- tetragonal SbPCl4F6 (P4/n): r2SCAN+rVV10 shortest Sb–F distance 1.88 angstrom, shortest P–Cl distance 1.95 angstrom
- NiSb(PO4)2 (P21/m): r2SCAN+U shortest P–O distance 1.49 angstrom, shortest Ni–O distance 1.96 angstrom, shortest Sb–O distance 2.04 angstrom
- monoclinic ZrTeS2 (P21/m): r2SCAN+rVV10 shortest Te–S distance 2.48 angstrom, shortest Zr–S distance 2.62 angstrom
- antiperovskite Sc3PbB: r2SCAN shortest Sc–B distance 2.34 angstrom, shortest Sc–Pb distance 3.30 angstrom
- rhombohedral K4AgPu3Se8 (R-3m): r2SCAN+rVV10 shortest Pu–Se distance 2.86 angstrom, shortest Ag–Se distance 2.91 angstrom, shortest K–Se distance 3.25 angstrom
- monoclinic Ba2AsTe4 (P21/m): r2SCAN+rVV10 shortest As–Te distance 2.59 angstrom, shortest Ba–As distance 3.43 angstrom, shortest Ba–Te distance 3.47 angstrom
- rhombohedral RbMgH3 (rubidium magnesium hydride) (R-3m): r2SCAN shortest Mg–H distance 1.97 angstrom, shortest Rb–H distance 2.99 angstrom
- CsYP2Se5S2 (C2): r2SCAN+rVV10 shortest P–S distance 2.02 angstrom, shortest P–Se distance 2.18 angstrom, shortest Y–S distance 2.75 angstrom, shortest Cs–Se distance 3.74 angstrom
- monoclinic HfTiS4 (C2/m): r2SCAN+rVV10 shortest Ti–S distance 2.44 angstrom, shortest Hf–S distance 2.52 angstrom
- hexagonal TbNi4B (P6/mmm): r2SCAN shortest Ni–B distance 2.02 angstrom, shortest Ni–Ni bond length 2.46 angstrom, shortest Tb–B distance 2.85 angstrom, shortest Tb–Ni distance 2.85 angstrom
- orthorhombic ZrVCo (Imma): r2SCAN shortest V–V bond length 2.45 angstrom, shortest V–Co distance 2.51 angstrom, shortest Zr–Co distance 2.91 angstrom
- tetragonal CuMn2GeS4 (I-42m): r2SCAN shortest Cu–S distance 2.32 angstrom, shortest Ge–S distance 2.40 angstrom, shortest Mn–S distance 2.40 angstrom
- monoclinic CoNpI6 (C2/m): r2SCAN+U+rVV10 shortest Co–I distance 2.83 angstrom, shortest Np–I distance 2.97 angstrom
- cubic YbAg2Sn (Fm-3m): r2SCAN shortest Ag–Sn distance 3.02 angstrom, shortest Yb–Ag distance 3.02 angstrom
- AgPdV2S4 (P-3m1): r2SCAN shortest Pd–S distance 2.28 angstrom, shortest V–S distance 2.34 angstrom, shortest Ag–S distance 2.40 angstrom
- monoclinic Ca4Ag5Sn3 (Cm): r2SCAN shortest Ag–Sn distance 2.75 angstrom, shortest Ag–Ag bond length 2.77 angstrom, shortest Ca–Ag distance 3.17 angstrom
- hexagonal BaSrIn2Sn2 (P63/mmc): r2SCAN shortest In–Sn distance 2.95 angstrom, shortest Sr–In distance 3.29 angstrom, shortest Ba–Sn distance 3.59 angstrom
- trigonal La2YSb3 (P-3m1): r2SCAN+rVV10 shortest Y–Sb distance 3.14 angstrom, shortest La–Sb distance 3.24 angstrom
- K2Ac2US6 (C2/m): r2SCAN+rVV10 shortest U–S distance 2.70 angstrom, shortest Ac–S distance 2.96 angstrom, shortest K–S distance 3.22 angstrom
- tetragonal KPu2F6 (I4/mmm): r2SCAN shortest Pu–F distance 2.39 angstrom, shortest K–F distance 2.68 angstrom
- CaPt3Ge2 (P6/mmm): r2SCAN shortest Pt–Ge distance 2.55 angstrom, shortest Ca–Ge distance 3.27 angstrom
- hexagonal Ce3CuSiS7 (P63): r2SCAN shortest Si–S distance 2.11 angstrom, shortest Cu–S distance 2.24 angstrom, shortest Ce–S distance 2.85 angstrom
- hexagonal V3Ir2Ga3 (P-62m): r2SCAN shortest V–Ir distance 2.59 angstrom, shortest V–Ga distance 2.70 angstrom
- CsNaMgO2 (C2/c): r2SCAN shortest Mg–O distance 2.00 angstrom, shortest Na–O distance 2.36 angstrom, shortest Cs–Na distance 3.01 angstrom
- cubic PuSb4O12 (Im-3): r2SCAN shortest Sb–O distance 1.97 angstrom, shortest Pu–O distance 2.52 angstrom
- tetragonal Ca5Ag4Sn (P4/mmm): r2SCAN shortest Ca–Ag distance 3.18 angstrom, shortest Ca–Sn distance 3.31 angstrom
- C11H9AgClN3S (P-1): r2SCAN+rVV10 shortest C–H distance 1.08 angstrom, shortest C–N distance 1.29 angstrom, shortest C–C bond length 1.35 angstrom, shortest C–S distance 1.74 angstrom, shortest Ag–C distance 2.08 angstrom, shortest Ag–Cl distance 2.41 angstrom
- monoclinic ZrNbMn4 (C2/m): r2SCAN shortest Mn–Mn bond length 2.46 angstrom, shortest Nb–Mn distance 2.90 angstrom, shortest Zr–Mn distance 2.92 angstrom
- LuFe2B2 (I4/mmm): r2SCAN shortest B–B bond length 1.98 angstrom, shortest Fe–B distance 2.18 angstrom, shortest Lu–B distance 2.62 angstrom
- monoclinic K3PmHo2Se6 (C2/m): r2SCAN+rVV10 shortest Ho–Se distance 2.86 angstrom, shortest Pm–Se distance 2.93 angstrom, shortest K–Se distance 3.23 angstrom
- In4Ga3Sn (Pc): r2SCAN shortest Ga–Ga bond length 2.62 angstrom, shortest In–Ga distance 2.85 angstrom, shortest Ga–Sn distance 2.94 angstrom
- rhombohedral YSb5O12 (R-3m): r2SCAN shortest Sb–O distance 1.97 angstrom, shortest Y–O distance 2.60 angstrom